| formula | symmetry | case | functional | remark | result |
|---|---|---|---|---|---|
| gas-phase ion-pair formation e⁻ + RuCpH(CO) → RuCpH⁻ + CO⁺ + e⁻ | - | - | B2GP-PLYP-D3(BJ)//ωB97X-D3(BJ) | not checked against measurements; a ground state's spin is unsure; spin-contaminated | thermochemical threshold energy at 0 K 15.87 eV |
| CsCl-type RuAl | - | Al vacancy | DFT-PBEsol | not checked against measurements | isotropic principal value of the elastic dipole (positive if it expands the crystal) -8.3 eV |
| cobalt silicide (CoSi2) | No. 225 | fluorite-type structure, in uniaxial strain normal to (110), lateral lattice held | DFT-r2SCAN | - | lowest phonon frequency (over a small supercell's wavevectors without the translations, negative if imaginary, at 12% tensile strain) 1.41 THz |
| 4H-SiC(0001), with one H on each top Si atom | - | O atom (in HO2; bonded to O, and to Si of the surface; accepting an H bond from O) of reacted O3 (split into OH (with H from the slab, on Si) and HO2 (with H from the slab, on Si)), coverage 1.02 per nm² | HSE06 ΔSCF on r2SCAN+rVV10 geometries | not checked against measurements; other products may be lower; less sure, as electrons probably drifted into a level that the hole pulls down | core-level O 1s binding-energy shift (relative to O bonded to 2 O in gaseous O3) -9.27 eV |
| amorphous InZnO_x (In/Zn = 1/5) | - | H atom (of a hydroxyl; nearest O at 1.022 and 1.54 Å; its O has Zn at 2.00 Å (which has 5 O), Zn at 2.00 Å (4 O), Zn at 2.02 Å (4 O)) at interstitial H (charge +1; as a hydroxyl; nearest metals Zn at 2.4 Å, Zn at 2.4 Å, Zn at 2.4 Å, Zn at 2.5 Å and Zn at 2.5 Å) | HSE06 on r2SCAN geometries | such values missed their lab check, which had only other elements; a learned potential made the glass | quadrupole coupling C_Q of ²H 0.142 MHz; field-gradient asymmetry η 0.04 |
| gas-phase dissociation SiCl3(Me-amd) → SiCl2(Me-amd) + Cl | - | Me-amd: N,N'-dimethylacetamidinato | r2SCAN-D4//ωB97X-D3(BJ) | not checked against measurements | bond dissociation energy at 0 K 4.47 eV |
| the reaction Rh(EtCp)* → Rh(cyclo[C(CHCH3)CHCHCHCH])* + H* on Rh(111) | - | - | harmonic transition-state theory on r2SCAN+rVV10//rev-vdW-DF2 | the same calculation in rev-vdW-DF2 missed its lab check on barriers; the slab's lower magnetic state isn't used | log10 of the forward rate constant in s⁻¹ (200 °C) 5.7; log10 of the forward rate constant in s⁻¹ (300 °C) 6.9; log10 of the forward rate constant in s⁻¹ (400 °C) 7.7; log10 of the backward rate constant in s⁻¹ (300 °C, per site at unit coverages) 2.6 |
| cleavage of the Si–Br bond in Si(SiH3)3–Br (a cluster model of halogen-etched silicon) by HF in aqueous solution | - | no further explicit waters, etchant at 1 mol/L, direct path with no adduct | r2SCAN-D4/SMD//B3LYP-D4 | this method missed its lab check | Gibbs energy barrier at 25 °C (largest rise from the reactants or any minimum reached first) 144.2 kJ/mol; log10 of the Eyring rate per bond in s⁻¹ (25 °C, 1 mol/L of etchant) -12.5 |
| amorphous SiO2 surface with an OH density of 4.1 nm⁻² | - | reaction O-H* + Si3H8 → O-SiH2(SiH3)* + SiH4, lateral cell area: 1.45 nm² | ωB97M-V//r2SCAN+rVV10 | r2SCAN+rVV10 missed its lab check on barriers; one patch of a glass that a learned potential made; the slab has a lower form | activation barrier (from the adsorbed state) 1.99 eV; transition-state energy (relative to the separated reactants) 1.25 eV |
| flake-C10 adsorbed on Mo(110) | - | flake-C10: two fused rings of six bare carbon atoms | rev-vdW-DF2 | - | net Bader charge on the adsorbate -4.06 e; work function change on adsorption (one adsorbate per 1.75 nm²) 0.03 eV; highest harmonic wavenumber of the adsorbate 1168 cm-1 |
| near-interface P–H complex (P on the Si site) in SiO2/Si(001) | - | 3.7 Å from interface 1 on the Si side | DFT-HSE06 | one site in one model; not checked against measurements | binding energy (positive if bound) relative to interstitial H 7.1 Å into the Si (Fermi level at the VBM of Si) -0.19 eV; binding energy (positive if bound) relative to interstitial H 7.1 Å into the Si (Fermi level at mid-gap of Si) 0.52 eV; binding energy (positive if bound) relative to interstitial H 7.1 Å into the Si (Fermi level at the CBM of Si) 0.98 eV |
| H_i in amorphous Ga2O3 | - | Δμ = 0 relative to ½H2, E_F = CBM, sample 6 with 180 atoms | DFT-r2SCAN | a learned potential made the glass; not checked against measurements | formation energy at the most stable site (charge +1) -0.78 eV; formation energy at the most stable site (charge -1, counting only the hydride at -1) 0.46 eV |
| K-In compound KIn4 | No. 139 | relaxed using the r2SCAN functional | r2SCAN+SOC | - | mean Fermi velocity 9.99 ×10⁵ m/s |
| dissociation of adsorbed NH3 into adsorbed NH2 and H on Ru(0001) | - | - | rev-vdW-DF2 | this method missed its lab check | activation barrier from the adsorbed reactant 1.21 eV; energy of the transition state relative to the gas-phase reactant 0.03 eV |
| bare TiN(100) | - | reaction [C4H9O3P]H* + MoO2Cl2 → [C4H9O3P]MoO2Cl* + HCl at a full inhibitor layer of butylphosphonic acid (bound by BuPO3H2 → PC4H10O3* + ½ H2; 5.6 per nm²), less one molecule per cell,, 1.78 nm² cell, gas at 10 Pa | transition-state theory on rev-vdW-DF2//r2SCAN+rVV10 | not checked against measurements; from a constrained structure, not a true saddle; the adsorbed precursor is ionized, so this holds only at about one per cell; the top may be a constrained point on the way into the layer; with estimated vibrations | log10 of the net rate per site in s⁻¹, ignoring competing reactions (250 °C) -4.7; log10 of the net rate per site in s⁻¹, ignoring competing reactions (400 °C) -4.0; log10 of the net rate per site in s⁻¹, ignoring competing reactions (550 °C) -3.5 |
| adsorbed Ru5 cluster on the basal plane of monolayer 1T-PtSe2 | - | most stable structure located, not reacted with the substrate | r2SCAN+rVV10 | this method missed its lab check; rests on an intact structure that is metastable against reacting with the surface | binding energy per atom against isolated adatoms (positive if bound) 0.94 eV; energy to detach one atom as an isolated adatom 1.53 eV; energy per atom relative to the bulk metal 2.70 eV; binding energy per atom against free atoms (positive if bound) 3.97 eV; energy to split into adsorbed clusters of 3 and 2 atoms 3.02 eV |
| amorphous In-Ga-Zn oxide (In:Ga:Zn = 5:1:3) | - | O atom (neighbours In at 2.07 Å (which has 5 O), In at 2.12 Å (6 O), In at 2.23 Å (5 O), In at 2.28 Å (5 O); 2.43 Å from the defect) at an O vacancy (charge +2; the missing O was bonded to 3 In; nearest metals In at 2.1 Å, In at 2.4 Å, In at 2.5 Å, Ga at 3.1 Å and Zn at 3.5 Å) | DFT-r2SCAN | not checked against measurements; a learned potential made the glass; without the cell's charged background, about 0.2 eV higher per unit of positive charge; with the core hole its sign may differ | initial-state O 1s binding-energy shift (relative to its element's mean in the defect-free film) 0.39 eV; initial-state O 1s binding-energy shift (relative to the same atom without the defect) 0.80 eV |
| Si(100)-2×1 surface saturated with H–Si–Si–OH dimers, all oriented the same way within a row | - | O atom (in C2HF3O2; bonded to C, and to Si of the surface) of reacted CF3COOH (inserted into a surface Si-Si bond), coverage = 0.85/nm2 | r2SCAN on r2SCAN+rVV10 geometries | other products may be lower | Bader charge of O (ground state) -1.40 e; Bader charge of O (with the core hole, counting its charge) -0.82 e; adsorbate's gain of Bader electrons with the core hole (which overstates the charge transfer) 0.30 |
| wz-Al0.75Sc0.25N with a cation-site Ga concentration of 8.33% | - | stress-free, Al32Sc12Ga4N48 SQS supercell, one configuration, monodomain | DFT-PBEsol | not checked against measurements | piezoelectric constant e33 2.21 C/m²; piezoelectric constant e31 -0.71 C/m²; piezoelectric constant e15 -0.29 C/m²; piezoelectric constant e31,f of a clamped film -1.91 C/m² |
| indium gallium zinc oxide (InGaZnO4) | No. 10 | Ga interstitial, cation-ordered structure, total magnetic moment 1 μB for q = +2 and 0 μB for q = +1, metastable configuration at q = +2 | DD-r2SCAN | one charge is never the lowest (negative U); the same atoms are lower as another defect; from an extrapolated curve; such barriers missed their lab check, and real ones can be far lower | classical capture barrier from the configuration-coordinate curves (electron capture at charge +2) 0.01 eV |
| Ge–N bond scission by HCl(aq) in the Ge(OH)3-NHGe(OH)3 cluster model of an oxidized Ge nitride surface | - | associative mechanism, 3 additional explicit waters, preformed etchant complex at 1 mol/L | ωB97M-V/SMD//B3LYP-D4 | this method missed its lab check | Gibbs energy barrier at 25 °C (largest rise from the reactants or any minimum reached first) 25.3 kJ/mol; log10 of the Eyring rate per bond in s⁻¹ (25 °C, 1 mol/L of preassociated etchant) 8.4 |
| single gas-phase pair of neutral Na and Cl atoms | - | lowest electronic state found, relative to the separated-atom limit | scalar-relativistic Hartree-Fock | not checked against measurements | interaction energy (0.9 Å apart) 70.35 eV; interaction energy (1 Å apart) 48.36 eV; interaction energy (1.1 Å apart) 34.45 eV; interaction energy (1.2 Å apart) 24.87 eV; interaction energy (1.3 Å apart) 17.48 eV; interaction energy (1.4 Å apart) 11.57 eV |
| N on O's site in amorphous In-Ga oxide (In:Ga = 1:1) | - | at an O site originally bonded to Ga at 1.84 Å, Ga at 1.86 Å, In at 2.08 Å | HISS | a learned potential made the glass; not checked against measurements, and a related check on crystals missed; one site in one model | reaction energy of filling the O vacancy (negative if favourable) (from ½N2, charge 0 when empty and -1 when filled, Fermi level at the conduction band minimum) -0.12 eV; reaction energy of filling the O vacancy (negative if favourable) (from ½N2, charge +2 when empty and -1 when filled, Fermi level at the conduction band minimum) 0.21 eV |
| amorphous indium gallium zinc oxide with an atomic ratio of In:Ga:Zn = 10:1:1 | - | O atom (bonded to 4 In; 2.65 Å from the defect) at an O vacancy (charge +2; the missing O was bonded to 4 In; nearest metals In at 2.3 Å, In at 2.4 Å, In at 2.4 Å, In at 2.8 Å and In at 3.4 Å) | DFT-r2SCAN | such values missed their lab check; a learned potential made the glass | quadrupole coupling C_Q of ¹⁷O 1.89 MHz; field-gradient asymmetry η 0.89 |
| indium arsenide (InAs) | No. 216 | In-site Al at the (111) ISF, charge state 0 | r2SCAN (VASP) | not checked against measurements; no larger than its uncertainty | change in the fault energy per 1% of sites (of the In sites, estimated for a dilute random solution) -0.1 mJ/m² |
| polar o-phase (Pca21) HfO2 (101) film with 8 layers of metal ions and vacuum on both sides | - | c as the polar axis, each termination takes up 3 HCl per cell of area 36 Å², terminations named for their as-cleaved polarity | r2SCAN+rVV10 | not checked against measurements; the film left that phase as it relaxed, and what it became depends on the search | mean bond length in cation layer 7 (counted from the polarization's positive face) 2.112 Å; mean bond length in cation layer 8 (counted from the polarization's positive face) 2.231 Å |
| pristine W(110) | - | surface W atom (bonded to 10 W, and to N of the adsorbate; 0.1 Å above the adsorbate-free surface's top heavy atom; one of 4 alike) beside the adsorbed product of the step Ti(NMe2)4 → Ti(NMe2)3* + NMe2*, coverage = 0.88/nm2 | r2SCAN ΔSCF on r2SCAN+rVV10 geometries | its lab check passed, but had no case like this; the product may have lower forms | core-level W 4f7/2 binding energy (from the Fermi level, calibrated to one measured line) 31.26 eV; core-level W 4f7/2 binding-energy shift (relative to the substrate's own line) -0.13 eV; initial-state part of the W 4f7/2 shift (relative to the substrate's own line) 0.02 eV; final-state (screening) part of the W 4f7/2 shift (relative to the substrate's own line) -0.15 eV |
| H3PO4-mediated Nb–O bond scission in the Nb2O5 model cluster NbO(OH)2-ONbO(OH)2 in water | - | with 3 extra explicit water molecules and 1 M etchant, route where the new group first attaches to the metal | r2SCAN-D4/SMD//B3LYP-D4 | this method missed its lab check; the change with temperature is unreliable; rough, as its top isn't a saddle; the metal has fewer neighbors than in many solids, so may react far more easily than its film; the metal may hold too few waters; ωB97M-V's barriers on metals are below measured ones; forms with a further bridge, which can be much lower, were left out | log10 of the Eyring rate per bond in s⁻¹ (80 °C, 1 mol/L of etchant) 7.0; log10 of the Eyring rate per bond in s⁻¹ (160 °C, 1 mol/L of etchant) 8.0 |
| polar orthorhombic (Pca21) ZrO2 with Bi on 18.8% of the cation sites and compensating vacancies on 4.69% of the O sites | - | cell and ions relaxed to zero stress, single Zr26Bi6O61 SQS cell | DFT-r2SCAN | not checked against measurements; a more distorted form of the stress-free polar phase is lower | lattice constant a 5.385 Å; lattice constant b 5.151 Å; lattice constant c 5.177 Å |
| tetragonal perovskite PbTiO3 | - | substitutional P on the Pb site, each chemical potential set to the energy per atom of the pure element | DFT-HSE06 | not checked against measurements | formation energy with Fermi level in mid gap 0.23 eV; most stable charge with Fermi level in mid gap 1 e; formation energy with Fermi level at valence band top (charge +3) -4.20 eV; formation energy with Fermi level at valence band top (charge +1) -1.34 eV; formation energy with Fermi level at valence band top (charge 0) 1.41 eV |
| polar orthorhombic (Pca21) Hf0.5Zr0.5O2 with Al on 6.25% of the cation sites and compensating vacancies on 1.56% of the O sites | - | zero stress, single Hf15Zr15Al2O63 SQS, single domain, axis 1 ∥ long axis, axis 3 ∥ P (fluorite reference) | DFT-HSE06 | not checked against measurements | elastic constant C44 75 GPa; elastic constant C55 54 GPa; elastic constant C66 96 GPa |
| Cu2O(100) slab with 5.6 bridge-bonded OH per nm² (native Cu oxide model) | - | reaction O-H* + MoCl5 → O-MoCl4* + HCl at a full inhibitor layer of acetylacetone (enol) (bound by Hacac + OH* → C5H7O2* + H2O; 2.8 per nm²), less one molecule per cell,, 1.43 nm² supercell, gas pressure 10 Pa | transition-state theory on HSE06-D3(BJ)//r2SCAN+rVV10 | not checked against measurements; an unconfirmed saddle; its electronic state is in doubt; with estimated vibrations | Arrhenius activation energy of the reaction from the adsorbed state (400 °C) 1.17 eV; log10 of the rate constant of the reaction from the adsorbed state in s⁻¹ (400 °C) 4.4; log10 of the reaction probability per collision (400 °C) 0.0 |